Computed values

Formula & Space group & experimental value & Theory & Result \\
\hline
Ti2Te & P63/mmc & - & PBEsol+DMFT & highest long-lived on-site d-electron moment in the paramagnetic (PM) phase 0.152 Bohr magnetons; max. instantaneous d moment 1.671 Bohr magnetons; quasi-particle mass in units of the bare band mass 1.232 \\
AlB4N5 & I-4m2 & - & r2SCAN meta-GGA & formation energy per atom -1.18 eV atom⁻¹ \\
Rb2AgCl7 & I4/mmm & - & PET-MAD-S 1.6+D3(BJ) (machine-learned potential) & formation energy per atom -1.17 eV atom⁻¹ \\
Ba2SrPbSe4 & P2/m & - & DFT-LDA & average volume per atom 31.4 Å3/atom \\
NbTi3N4 & Pmmm & - & PBEsol+SOC & density of states within about 0.2 eV of the Fermi energy 0.411 states/eV per atom \\
rock-salt GaN & Fm-3m & GaN (P63mc): Young's modulus = 294 GPa, Poisson's ratio = 0.18 (single crystal, 298 K); GaN (wurtzite, P63mc): shear modulus = 121 GPa (single crystal, indentation) & r2SCAN meta-GGA & arithmetic mean of the Voigt and Reuss shear moduli 159.7 GPa; Hill-averaged Young's modulus 392.2 GPa; single-crystal elastic constant C11 363.7 GPa; single-crystal elastic constant C12 178.3 GPa; single-crystal elastic constant C44 230.0 GPa; Voigt-Reuss-Hill Poisson ratio ν_VRH 0.228 \\
Ag2Sc2SSe3 & C2 & - & SG4 & bulk modulus 26 GPa \\
YScNb2O8 & I-4 & - & r2SCAN meta-GGA & direction-averaged optical dielectric constant 4.799; isotropically averaged refractive index n(λ → ∞) 2.191; birefringence (ne − no) -0.090 \\